Crystal	Symmetry	Case	Functional	Remark	Result
In$_{3}$Sn$_{5}$	Pmmm	-	hybrid DFT (HSE06)	-	electronic DOS in a window of about ±0.4 eV centered on the Fermi energy 0.468 states/eV per atom
CoSn$_{8}$	P$\bar{6}$2m	(10$\bar{1}$0) slab, 20.8 Å thick layer	hybrid DFT (HSE06)	doubtful: it includes the strain energy of another functional's geometry	γ$_{surf}$ 0.27 J/m2
Sn4SiGe3	Pm	neutral Ge vacancy (next to 1 Si and 3 Sn), 32-atom cell, from the pure elements	vdW-DF2	doubtful: it includes the strain energy of another functional's geometry	defect formation energy -1.14 eV
Zr5RuSb3	P63/mcm	-	DFT (r2SCAN)	-	a 8.694 Å; c-axis lattice parameter 5.863 Å
Mg$_{2}$Sc$_{3}$Hf	P4/mmm	In replacing Mg (In$_{Mg}$), 1 out of 8	hybrid DFT (HSE06)	-	energy of substitution -1.13 eV
Sc2TiAs3	I4/mmm	(110) surface, 10.6 Å film	r2SCAN+rVV10	doubtful: it includes the strain energy of another functional's geometry	γ$_{surf}$ 0.82 J/m2
Cu$_{3}$Sn	P6$_{3}$/mmc	Be replacing Sn (Be$_{Sn}$), 1 out of 6	DFT (r2SCAN)	-	energy of substitution 0.41 eV
Ti$_{3}$Al$_{7}$	C2/m	(110) slab, 11.2 Å thick layer	SCAN+rVV10	-	electron work function 4.09 eV
Ti3GaC	Pm-3m	neutral Ga interstitial, 40-atom cell, from the pure elements	DFT (r2SCAN)	-	defect formation energy 4.01 eV
MoCo8	I4/mmm	(001) surface, 3.5 Å film	HSE12s	-	electronic DOS in a window of about ±0.2 eV centered on the Fermi energy 0.170 states/eV per atom; spin polarization around the Fermi energy 41.21 %; highest spin moment of any atom 2.360 μ_B
IrNi5Zn6	Cmmm	(010) surface, 6.1 Å film	DFT (LDA)	-	electron work function 4.52 eV
Ag$_{8}$CuIn$_{5}$	P3m1	Zn replacing Ag (Zn$_{Ag}$) (site 6 of 8), 12.5% Zn substitution	DFT-PBEsol	-	electronic DOS in a window of about ±0.4 eV centered on the Fermi energy 0.330 states/eV per atom
Mg$_{9}$In$_{4}$	I4/m	neutral Mg-site vacancy (V$_{Mg}$) (site 1 of 3), supercell size: 39 atoms	HSE12	-	electronic DOS in a window of about ±0.4 eV centered on the Fermi energy 0.331 states/eV per atom
SrCa3Mg4	P4/mmm	neutral Sr-on-Mg antisite, 32-atom cell, from the pure elements	DFT (r2SCAN)	-	defect formation energy 0.65 eV
ScSbO$_{4}$	I4$_{1}$md	-	mBJ	-	computed largest gap near E$_{F}$ 2.831 eV; computed E$_{LUMO}$ − E$_{HOMO}$ 2.831 eV
MgF2	-	(110) film, about 10 Å thick, with Br for the outermost F	DFT-PBEsol	-	IP 4.89 eV